| compound | case | theory | remark | net W GPC at 200 °C [atoms/nm²] |
|---|---|---|---|---|
| W thermal ALD process WCl6/1,3-cyclohexadiene on W(110) | doses: 10 Pa for 2 s then 100 Pa for 10 s, with 5 s purges, chd: 1,3-cyclohexadiene | a mean-field microkinetic model on r2SCAN+rVV10//rev-vdW-DF2 (worse than guessing on published processes) | this model missed its lab check; no growth of W, with solid WCl3 favoured; that may be false, as this functional puts deposition too far uphill | 0.00 |